First-principles data

| formula | space group | method | modulus of rigidity [GPa] | Young modulus [GPa] |
|---|---|---|---|---|
| Y₃GaO (yttrium gallium oxide) | Pnma | r2SCAN | 35 | 91 |
| C₁₆O₄₈RhTi₇ | P1̄ | r2SCAN | 30 | 72 |